Calculated properties

Zn2SrBa2 in P-3m1 by HSE06 → formation energy from the elements -0.07 eV per atom
WCoCuAl in P4mm by r²SCAN → dimensionless electron–phonon coupling λel-ph 0.245, average distance an electron travels between collisions at room temperature 9.675 nm
Ga2Au3Cu3 in Fmmm by PET-OMAD-S (machine-learned potential) → bulk modulus B 133 GPa
PbSi2CGe2 in P3m1 by GGA-PBEsol → elastic stiffness coefficient c33 177.1 GPa, elastic stiffness coefficient c44 43.24 GPa, polycrystalline Poisson's ratio ν (Hill average) 0.235, polycrystalline longitudinal sound velocity 5.088 km s⁻¹, aggregate shear-wave velocity VS 2.995 km s⁻¹, elastic Debye temperature θD 362.6 K
ZrTl2Cl4IBr in Cm by HSE06 (remark: doubtful: it includes the strain energy of another functional's geometry) → formation energy referenced to the C2/m phases of Tl2ZrCl4Br2 and Tl2ZrCl4I2 0.805 meV/atom
BeO (beryllium monoxide) in I4/m by r2SCAN+D3(BJ) (remark: without LO-TO splitting) → highest-frequency Γ mode without LO–TO splitting 1077 cm⁻¹ [experiment: BeO (bromellite, P63mc): highest zone-centre phonon = 1097 cm⁻¹ (Raman)]
MoSeTe in P-3m1, at the lattice parameters of ZrSeTe by rVV10 → mean nearest-neighbor separation 2.704 angstrom, average of the 6 shortest interatomic distances from the Mo site 2.748 angstrom
ordered GeS0.2Se0.2Te0.6 in R3m by GGA-PBEsol (remark: doubtful: it relaxed to a cell whose proportions differ from the given one's by over 8%) → calculated VBM–CBM gap 0.15 eV